DFT results

| Formula | Theory | Remark | Result |
|---|---|---|---|
| melt-quenched amorphous Se0.33Te0.27As0.2Ge0.2 | r2SCAN+rVV10 | a learned potential made the glass | average Born effective charge of As 1.01 e; average Born effective charge of Ge 2.31 e; average Born effective charge of Se -1.44 e; average Born effective charge of Te -0.70 e |
| amorphous Al57Si43 oxide | r2SCAN+rVV10 | a learned potential made the glass | average Born effective charge of Al 2.74 e; average Born effective charge of O -1.70 e; average Born effective charge of Si 3.18 e |
| melt-quenched amorphous silicon magnesium oxynitride (Si0.68Mg0.32O0.84N0.56) | r2SCAN+rVV10 | a learned potential made the glass | average Born effective charge of Mg 2.08 e; average Born effective charge of N -2.19 e; average Born effective charge of O -1.86 e; average Born effective charge of Si 3.13 e |
| melt-quenched amorphous Si0.42Al0.31B0.16Mg0.11O1.66 | r2SCAN+rVV10 | a learned potential made the glass | average Born effective charge of Al 2.75 e; average Born effective charge of B 2.16 e; average Born effective charge of Mg 2.07 e; average Born effective charge of O -1.66 e; average Born effective charge of Si 3.17 e |
| melt-quenched amorphous Te0.38Sb0.36Se0.26 | r2SCAN+rVV10 | a learned potential made the glass | average Born effective charge of Sb 3.60 e; average Born effective charge of Se -2.58 e; average Born effective charge of Te -1.64 e |
| melt-quenched amorphous Te0.62Ga0.17Sb0.15Se0.06 | r2SCAN+rVV10 | a learned potential made the glass | average Born effective charge of Ga 2.43 e; average Born effective charge of Sb 3.11 e; average Born effective charge of Se -2.43 e; average Born effective charge of Te -1.19 e |
| amorphous Sn50Ge30Zn20 oxide | r2SCAN+rVV10 | a learned potential made the glass | average Born effective charge of Ge 3.58 e; average Born effective charge of O -1.98 e; average Born effective charge of Sn 4.05 e; average Born effective charge of Zn 2.27 e |
| amorphous Ge8Te60S32 | r2SCAN+rVV10 | a learned potential made the glass | average Born effective charge of Ge 2.93 e; average Born effective charge of S -1.78 e; average Born effective charge of Te 0.54 e |
| melt-quenched amorphous Se0.43As0.33S0.24 | r2SCAN+rVV10 | a learned potential made the glass | average Born effective charge of As 1.82 e; average Born effective charge of S -1.13 e; average Born effective charge of Se -0.76 e |
| melt-quenched amorphous La0.53Hf0.23Zr0.17Si0.07O1.73 | r2SCAN+rVV10 | a learned potential made the glass | average Born effective charge of Hf 4.67 e; average Born effective charge of La 4.15 e; average Born effective charge of O -2.50 e; average Born effective charge of Si 3.32 e; average Born effective charge of Zr 4.88 e |
| melt-quenched amorphous Si0.62B0.26Li0.12O1.69 | r2SCAN+rVV10 | a learned potential made the glass | average Born effective charge of B 2.27 e; average Born effective charge of Li 1.06 e; average Born effective charge of O -1.61 e; average Born effective charge of Si 3.23 e |
| amorphous Si50La39Zr11 oxide | r2SCAN+rVV10 | a learned potential made the glass | average Born effective charge of La 4.07 e; average Born effective charge of O -2.07 e; average Born effective charge of Si 3.24 e; average Born effective charge of Zr 4.73 e |
| melt-quenched amorphous hafnium silicon aluminum oxynitride (Hf0.4Si0.34Al0.26O0.748N0.748) | r2SCAN+rVV10 | a learned potential made the glass | average Born effective charge of Al 2.87 e; average Born effective charge of Hf 4.59 e; average Born effective charge of N -2.69 e; average Born effective charge of O -2.29 e; average Born effective charge of Si 3.34 e |
| melt-quenched amorphous In0.75Si0.25O1.63 | r2SCAN+rVV10 | a learned potential made the glass | average Born effective charge of In 3.25 e; average Born effective charge of O -2.01 e; average Born effective charge of Si 3.24 e |
| amorphous As41Ge22S37 | r2SCAN+rVV10 | a learned potential made the glass | average Born effective charge of As 0.23 e; average Born effective charge of Ge 2.38 e; average Born effective charge of S -1.66 e |
| melt-quenched amorphous aluminum yttrium oxynitride (Al0.54Y0.46O1.245N0.17) | r2SCAN+rVV10 | a learned potential made the glass | average Born effective charge of Al 2.63 e; average Born effective charge of N -2.46 e; average Born effective charge of O -2.16 e; average Born effective charge of Y 3.65 e |
| melt-quenched amorphous indium gallium oxide (Ga/(In+Ga) = 0.29) | r2SCAN+rVV10 | a learned potential made the glass | average Born effective charge of Ga 2.97 e; average Born effective charge of In 3.23 e; average Born effective charge of O -2.10 e |
| melt-quenched amorphous Si0.54Ca0.35La0.11O1.59 | r2SCAN+rVV10 | a learned potential made the glass | average Born effective charge of Ca 2.39 e; average Born effective charge of La 3.84 e; average Born effective charge of O -1.84 e; average Born effective charge of Si 3.11 e |
| melt-quenched amorphous Si0.75Zr0.25Ox | r2SCAN+rVV10 | a learned potential made the glass | average Born effective charge of O -1.81 e; average Born effective charge of Si 3.36 e; average Born effective charge of Zr 4.36 e |
| melt-quenched amorphous Hf0.64Ti0.36Ox | r2SCAN+rVV10 | a learned potential made the glass | average Born effective charge of Hf 5.18 e; average Born effective charge of O -2.53 e; average Born effective charge of Ti 4.88 e |
| melt-quenched amorphous Si0.8Al0.12Ca0.08O1.86 | r2SCAN+rVV10 | a learned potential made the glass | average Born effective charge of Al 2.62 e; average Born effective charge of Ca 2.32 e; average Born effective charge of O -1.64 e; average Born effective charge of Si 3.19 e |
| melt-quenched amorphous Hf0.88La0.12O1.94 | r2SCAN+rVV10 | a learned potential made the glass | average Born effective charge of Hf 4.96 e; average Born effective charge of La 4.29 e; average Born effective charge of O -2.51 e |
| melt-quenched amorphous hafnium oxynitride (HfO0.938N0.708) | r2SCAN+rVV10 | a learned potential made the glass | average Born effective charge of Hf 4.90 e; average Born effective charge of N -3.33 e; average Born effective charge of O -2.72 e |
| amorphous Sn60Zn40 oxide | r2SCAN+rVV10 | a learned potential made the glass | average Born effective charge of O -2.08 e; average Born effective charge of Sn 4.06 e; average Born effective charge of Zn 2.22 e |
| melt-quenched amorphous Te0.29As0.27S0.27Se0.17 | r2SCAN+rVV10 | a learned potential made the glass | average Born effective charge of As 2.00 e; average Born effective charge of S -1.64 e; average Born effective charge of Se -1.22 e; average Born effective charge of Te 0.35 e |
| melt-quenched amorphous Al0.8Ge0.2O1.6 | r2SCAN+rVV10 | a learned potential made the glass | average Born effective charge of Al 2.83 e; average Born effective charge of Ge 3.35 e; average Born effective charge of O -1.83 e |
| melt-quenched amorphous hafnium lutetium oxynitride (Hf0.83Lu0.17O0.766N0.766) | r2SCAN+rVV10 | a learned potential made the glass | average Born effective charge of Hf 4.83 e; average Born effective charge of Lu 3.78 e; average Born effective charge of N -3.32 e; average Born effective charge of O -2.74 e |
| melt-quenched amorphous In2O3-ZnO (molar ratio 71:29) | r2SCAN+rVV10 | a learned potential made the glass | average Born effective charge of In 3.27 e; average Born effective charge of O -2.17 e; average Born effective charge of Zn 2.16 e |
| melt-quenched amorphous Se0.79As0.11Sb0.1 | r2SCAN+rVV10 | a learned potential made the glass | average Born effective charge of As 1.62 e; average Born effective charge of Sb 2.89 e; average Born effective charge of Se -0.59 e |
| melt-quenched amorphous silicon-nitrogen-hydrogen (50 at.% Si, 39 at.% N and 11 at.% H, density 2.552 g/cm³) | r2SCAN+rVV10 | a learned potential made the glass | average Born effective charge of H -0.30 e; average Born effective charge of N -2.77 e; average Born effective charge of Si 2.24 e |
| amorphous Si56B29Al15 oxynitride with 30% N | r2SCAN+rVV10 | a learned potential made the glass; the cells have voids | average Born effective charge of Al 2.70 e; average Born effective charge of B 2.04 e; average Born effective charge of N -2.00 e; average Born effective charge of O -1.71 e; average Born effective charge of Si 3.20 e |
| melt-quenched amorphous TiHfOx (Ti:Hf = 88:12) | r2SCAN+rVV10 | a learned potential made the glass | average Born effective charge of Hf 5.58 e; average Born effective charge of O -2.68 e; average Born effective charge of Ti 5.32 e |